Simulation summary

| formula | space group | case | functional | remark | mean electron effective mass [m_e] |
|---|---|---|---|---|---|
| pyrophanite (MnTiO3) | R-3, No. 148 | +1% axial strain in the [0001] direction | GGA-PBEsol | doubtful | 2.25 |